1. an O vacancy near the interface of Al2O3 on As-terminated GaAs(001), 2.2 Å into the amorphous Al2O3 from interface 1, the upper As-terminated (001) face of GaAs against Al2O3, at a site bonded to 4 Al: r2SCAN meta-GGA (remark: one site in one model; a nearby site is lower; a lower state of another sort isn't counted; includes a wider rearrangement of the stack; not converged with the cell's size; a lower structure may be missing; the same calculation in HSE06 missed its lab check) energy of the +2/0 transition level relative to the valence-band edge of GaAs 0.08 eV